Task: estimate the rMS-RPBEl result for orthorhombic HfGeO4 [Pmn21].
Answer: calculated minimum direct band gap 2.474 eV

Q: What does LDA give for hexagonal ZnCsSb [P-6m2]?
A: The calculated minimum direct band gap is 0.284 eV.

Q: What does PBE0-1/3 give for orthorhombic InScY2N4 [Pmm2] (ε = -3.6% along [001], all other strain components zero)?
A: The calculated minimum direct band gap is 3.117 eV.

Q: What does HSE06 give for tetragonal GaAcCaO4 [I4mm]?
A: The calculated minimum direct band gap is 5.144 eV.

Task: estimate the HSE06 result for orthorhombic Ta2LiRbO6 [Pmm2].
Answer: calculated minimum direct band gap 3.822 eV

Q: What does BEEF-vdW give for monoclinic Bi3SbO2Te4 [Cm] (same cell size and shape as Bi3SbO2Se4)?
A: The calculated minimum direct band gap is 0.602 eV.

Q: What does HSE06 give for fluorite-type BaBr2?
A: The calculated minimum direct band gap is 5.940 eV.

Q: What does r²SCAN+D3(BJ) give for monoclinic Al2SeS [Cm]?
A: The calculated minimum direct band gap is 2.716 eV.

Q: What does HSE06 give for PtS [P42/mmc] (-1.5% uniaxial strain along [100])?
A: The calculated minimum direct band gap is 1.744 eV, the elastic strain energy is 2.242 meV/atom and the uniaxial stress (+ tensile, − compressive) is -2.562 GPa.
When unstrained PtS (P42/mmc) is measured, the optical gap is 0.8 eV (298 K).

Task: estimate the HSE06 result for monoclinic ZnMg2Te3 [Cc].
Answer: calculated minimum direct band gap 2.850 eV

Q: What does DD-RSH-CAM give for Rb3TlCl4 [I4/mmm] (-3% biaxial strain in the (100) plane)?
A: The calculated minimum direct band gap is 6.267 eV.

Task: estimate the HSE06 result for tetragonal AlPS4 [I-4] (-2% (001) biaxial strain).
Answer: calculated minimum direct band gap 3.844 eV